Calculated properties

SrIrRhS6 [P312] was studied in HISS (remark: doubtful: it relaxed to a cell whose proportions differ from the given one's by over 8%; without LO-TO splitting), where its highest zone-center phonon frequency equals 362 cm⁻¹.
monoclinic intermetallic Ru₂Pt [No. 15] was studied in PET-OMat-S (machine-learned potential), where its formation energy equals 0.03 eV per atom.
Cs2OsO2F4 [C2/m] was studied in GGA-PBEsol, where its bulk modulus equals 22 GPa.
HfNiBi [F-43m] (-1.5% biaxial strain in the (110) plane) was studied in WC, where its calculated band gap equals 0.00 eV.
Within SevenNet-0 (machine-learned potential), trigonal SnSiC [No. 164] (remark: without LO-TO splitting) is found to have a highest zone-center phonon frequency of 1214 cm⁻¹.
Within HSE06 hybrid DFT, cubic intermetallic CaYCuAg [No. 216] (remark: without LO-TO splitting) is found to have a highest zone-center phonon frequency of 198 cm⁻¹.
monoclinic ordered Ti₀.₅Zr₀.₅ [No. 11] (constrained to the TiTa lattice) was studied in GGA-PBEsol, where its mean distance to the nearest neighbour equals 2.735 Å and its mean distance from the Zr site to its 14 nearest neighbours equals 3.013 Å.
tetragonal intermetallic TiTaNbRu₃ [No. 99] was studied in r2SCAN meta-GGA, where its resistivity times mean free path, ρλ (along c) equals 9.094 10⁻¹⁶ Ω m².
Within DFT-LDA, bcc elemental tantalum is found to have a calculated band gap of 0.00 eV. In experiments on it, the band gap is 0 eV (a metal, no gap).
orthorhombic Al₄GaP₃Se₃ [No. 25] was studied in HSE06 hybrid DFT, where its calculated band gap equals 1.79 eV.
Within MACE-MPA-0 (machine-learned potential), MgRh2Si [P4/mmm] is found to have a formation energy of -0.78 eV per atom.
Within r2SCAN meta-GGA, TiNb5Al2C4 [P3m1] is found to have a resistivity at 300 K of 51.6 μΩ cm.
orthorhombic SnSi₅C₆ [No. 25] was studied in GGA-PBEsol, where its bulk modulus equals 204 GPa.
Within HSE06 hybrid DFT, rhombohedral AlB₆N₄P₃ [No. 160] (-1.5% isotropic strain within the (0001) plane) is found to have a volume of 8.8 Å³ per atom.
tetragonal intermetallic SrMnSn [No. 129] was studied in PBEsol+DMFT, where its largest lasting moment of a d shell in the paramagnet equals 4.687 μB and its largest instantaneous moment of a d shell equals 4.725 μB.
Within HSE06 hybrid DFT, trigonal Sn₄Ge₇Si [No. 156] (-2% isotropic strain within the (0001) plane) is found to have a calculated band gap of 0.00 eV.
cubic zirconium ruthenium iron germanide ZrRuFeGe [No. 216] was studied in HSE06 hybrid DFT, where its volume equals 14.3 Å³ per atom.
Within HSE06 hybrid DFT, Ag2HgGeS2Te2 [C2] (-3% uniaxial strain along [010]) is found to have a calculated smallest direct gap of 0.745 eV.
Within PET-MAD-S 1.6 (machine-learned potential), trigonal Pb₂SnSSe₂ [No. 164] (-1% isotropic strain within the (101̄0) plane) is found to have a lowest optical phonon at the zone centre (negative if imaginary) of 35.81 cm⁻¹.
cubic intermetallic HgPt₃Al₈ [No. 221] was studied in MACE-MPA-0 (machine-learned potential), where its longitudinal speed of sound in a polycrystal equals 4.504 km/s, its transverse speed of sound in a polycrystal equals 2.282 km/s and its elastic Debye temperature equals 290.1 K.
cubic intermetallic Mg₂NiZn [No. 225] was studied in PET-OMat-S (machine-learned potential), where its volume equals 15.7 Å³ per atom.
Within r2SCAN meta-GGA, trigonal vanadium hafnium niobium carbide VHfNbC₃ [No. 164] is found to have a formation energy of -0.76 eV per atom.
Within B1WC, MgGeZn2O4 [Pmm2] is found to have a calculated smallest direct gap of 3.372 eV.
Cu2GaBS4 [I-4] was studied in GGA-PBEsol, where its lowest optical phonon at the zone centre (negative if imaginary) equals 88.62 cm⁻¹, its mean electronic relative permittivity equals 8.588 and its long-wavelength refractive index (mean over directions) equals 2.931.